DFT results

Q: What does vdW-DF give for tetragonal La₃BiAl₂O₉ (space group P4/mmm, #123) (remark: doubtful)?
A: The average DOS within approximately ±0.4 eV of the Fermi level is 0.333 states/eV per atom.

Q: What does PBEsol give for orthorhombic HfZr₂TiN₄ (space group Fmmm, #69)?
A: The average DOS within approximately ±0.4 eV of the Fermi level is 0.355 states/eV per atom.

Task: estimate the PBE result for PbSiCSn (space group P3m1).
Answer: average DOS within approximately ±0.4 eV of the Fermi level 0.346 states/eV per atom

Q: What does r2SCAN give for TaNb2Si3C6 (space group P3m1)?
A: The average DOS within approximately ±0.4 eV of the Fermi level is 0.248 states/eV per atom.

Task: estimate the TPSS result for tetragonal V₅B₂Si (space group I4/mcm, #140) (-1% (001) biaxial strain).
Answer: average DOS within approximately ±0.4 eV of the Fermi level 0.459 states/eV per atom

Task: estimate the r2SCAN result for hexagonal Mn₅Si₃ (space group P6₃/mcm, #193).
Answer: average DOS within approximately ±0.4 eV of the Fermi level 0.947 states/eV per atom

Task: estimate the PBEsol result for Fe2NiB3 (space group Cmcm).
Answer: average DOS within approximately ±0.4 eV of the Fermi level 0.576 states/eV per atom, spin polarisation in the vicinity of the Fermi level -23.76 % and largest on-site spin moment 0.722 Bohr magnetons

Q: What does r2SCAN give for trigonal Ag₅Cu₂In₅ (space group P3m1, #156)?
A: The average DOS within approximately ±0.4 eV of the Fermi level is 0.331 states/eV per atom.

Task: estimate the RPBE result for triclinic Ta₃WC₄ (space group P-1, #2) (C2/m-type order, 42% pairs of dissimilar atoms).
Answer: average DOS within approximately ±0.4 eV of the Fermi level 0.330 states/eV per atom

Q: What does r2SCAN give for orthorhombic Hf₂Ni₃Si₄ (space group Cmce, #64) (+1% (001) biaxial strain)?
A: The average DOS within approximately ±0.4 eV of the Fermi level is 0.373 states/eV per atom, the strain energy is 2.912 meV atom⁻¹ and the direction-averaged in-plane stress σ_ip (positive for tension) is 3.439 GPa.

Q: What does PBE give for monoclinic Sc₂YN₃ (space group C2/m, #12) (with the lattice vectors of Sc₂InN₃)?
A: The average DOS within approximately ±0.4 eV of the Fermi level is 0.041 states/eV per atom.

Q: What does PBEsol give for hexagonal ZrCo₆Ge₃Si₃ (space group P-6m2, #187) (+2.4% equibiaxial strain in (0001), other strain components zero) (remark: doubtful: the average over energy may be far from the value at the Fermi level itself, and can even change the other way)?
A: The average DOS within approximately ±0.4 eV of the Fermi level is 0.726 states/eV per atom.

Task: estimate the PBE result for monoclinic In₃Cu₅O₄ (space group C2/m, #12).
Answer: average DOS within approximately ±0.4 eV of the Fermi level 0.097 states/eV per atom

Task: estimate the BLYP result for tetragonal VTaO₄ (space group I4₁md, #109).
Answer: average DOS within approximately ±0.4 eV of the Fermi level 0.334 states/eV per atom, spin polarisation in the vicinity of the Fermi level 98.29 % and largest on-site spin moment 1.762 Bohr magnetons

Task: estimate the PBE result for cubic Ga₃O₄ (space group Fd-3m, #227) (+0.8% uniaxial deformation along [001]).
Answer: average DOS within approximately ±0.4 eV of the Fermi level 0.205 states/eV per atom, strain energy 0.268 meV atom⁻¹ and tension-positive uniaxial stress 0.933 GPa

Task: estimate the AM05 result for trigonal TaNbC₂ (space group P-3m1, #164).
Answer: average DOS within approximately ±0.4 eV of the Fermi level 0.327 states/eV per atom

Q: What does PBE give for monoclinic HfMo₂SnS₈ (space group C2/m, #12)?
A: The average DOS within approximately ±0.4 eV of the Fermi level is 0.506 states/eV per atom.

Q: What does PBE give for monoclinic W₂NbMoGe₂Si₆ (space group Pm, #6) (+2% (001) biaxial strain)?
A: The average DOS within approximately ±0.4 eV of the Fermi level is 0.239 states/eV per atom.

Q: What does r2SCAN give for Ag10Cu2Sn3Sb (space group Pm) (-1.6% uniaxial strain along [010])?
A: The average DOS within approximately ±0.4 eV of the Fermi level is 0.242 states/eV per atom, the strain energy is 1.122 meV atom⁻¹ and the tension-positive uniaxial stress is -1.290 GPa.

Q: What does optB88-vdW give for cubic spinel cobalt ferrite?
A: The average DOS within approximately ±0.4 eV of the Fermi level is 0.941 states/eV per atom, the spin polarisation in the vicinity of the Fermi level is -15.64 % and the largest on-site spin moment is 3.337 Bohr magnetons.

Task: estimate the r2SCAN result for trigonal Fe₃Co₁₀Ni (space group P3m1, #156).
Answer: average DOS within approximately ±0.4 eV of the Fermi level 0.810 states/eV per atom, spin polarisation in the vicinity of the Fermi level -68.48 % and largest on-site spin moment 2.728 Bohr magnetons

Q: What does PBE give for hexagonal HfPt₆Si₆ (space group P6/mmm, #191) (remark: doubtful)?
A: The average DOS within approximately ±0.4 eV of the Fermi level is 0.460 states/eV per atom.

Q: What does PBEsol give for rhombohedral BeCu₄O₆ (space group R-3m, #166) (remark: doubtful)?
A: The average DOS within approximately ±0.4 eV of the Fermi level is 0.478 states/eV per atom and the largest on-site spin moment is 0.479 Bohr magnetons.

Task: estimate the LDA result for trigonal TiWAl₂ (space group P3m1, #156).
Answer: average DOS within approximately ±0.4 eV of the Fermi level 0.868 states/eV per atom

Task: estimate the r2SCAN+rVV10 result for orthorhombic Nb₃MoS₈ (space group Pmm2, #25) (+2% uniaxial deformation along [001]) (remark: doubtful).
Answer: average DOS within approximately ±0.4 eV of the Fermi level 0.544 states/eV per atom

Task: estimate the AM05 result for monoclinic Hf₅Zr₃N₈ (space group Cm, #8).
Answer: average DOS within approximately ±0.4 eV of the Fermi level 0.297 states/eV per atom

Task: estimate the AM05 result for orthorhombic TaMo₃S₆Se₂ (space group Imm2, #44) (+1% uniaxial deformation along [100]) (remark: doubtful).
Answer: average DOS within approximately ±0.4 eV of the Fermi level 0.233 states/eV per atom

Task: estimate the PBE result for orthorhombic HfTa₂NbO₈ (space group Imm2, #44) (-0.8% (100) biaxial strain).
Answer: average DOS within approximately ±0.4 eV of the Fermi level 0.367 states/eV per atom, strain energy 2.635 meV atom⁻¹ and direction-averaged in-plane stress σ_ip (positive for tension) -4.247 GPa

Q: What does r2SCAN give for monoclinic HfW₃O₈ (space group C2/m, #12)?
A: The average DOS within approximately ±0.4 eV of the Fermi level is 0.415 states/eV per atom.

Task: estimate the PBEsol result for monoclinic VNbO₄ (space group Pc, #7).
Answer: average DOS within approximately ±0.4 eV of the Fermi level 0.404 states/eV per atom, spin polarisation in the vicinity of the Fermi level 68.89 % and largest on-site spin moment 1.621 Bohr magnetons

Q: What does LDA give for trigonal Zr₄S₂Se₃Te₃ (space group P3m1, #156)?
A: The average DOS within approximately ±0.4 eV of the Fermi level is 0.459 states/eV per atom.

Task: estimate the optB88-vdW result for Pb3Si3CGe5 (space group P3m1) (on the lattice of Sn3Si3CGe5).
Answer: average DOS within approximately ±0.4 eV of the Fermi level 0.162 states/eV per atom